Compound & Space group & Theory & Signed inversion gap at the r2SCAN level (positive if normal, negative if inverted) [eV] \\
\hline
Ba$_3$PbS & Pm$\bar{3}$m & r2SCAN with spin-orbit coupling & -0.56 \\